DFT results

crystal  space group  case  theory  remark  result
AlCu2Sc  Fm-3m  -  r2SCAN + SOC  not checked against measurements  ρ₀λ product (constant mean free path approximation) 12.4 ×10⁻¹⁶ Ω m²
PtTaTe5  Cmcm  structure optimized with r2SCAN, axes chosen so that c > b > a  HSE06  without dispersion, so weakly bound layers or chains may lie too far apart  ρλ along the a axis at constant λ 23.0 ×10⁻¹⁶ Ω m²; b-axis ρ₀λ figure of merit in the constant-mean-free-path approximation 571 ×10⁻¹⁶ Ω m²; ρ₀λ product along c (constant mean free path approximation) 40.6 ×10⁻¹⁶ Ω m²; resistivity times electron mean free path (same λ for all states, from the directional mean of the conductivity) 42.9 ×10⁻¹⁶ Ω m²